DFT results

ωB97M-V//ωB97X-D3(BJ) run on gaseous Fe(CO)3(NCMe), name: (acetonitrile)tricarbonyliron (remark: spin-contaminated) finished: energy change on anion relaxation after vertical electron attachment (with structural rearrangement) = -1.29 eV
ωB97M-V//ωB97X-D3(BJ) run on gaseous Nb(tBu)F4, name: (tert-butyl)tetrafluoroniobium finished: anion energy change on optimisation from the neutral molecule's geometry = -0.54 eV
ωB97M-V//ωB97X-D3(BJ) run on gaseous Mn(NH2)(CO)3, name: amidotricarbonylmanganese finished: anion energy change on optimisation from the neutral molecule's geometry = -0.32 eV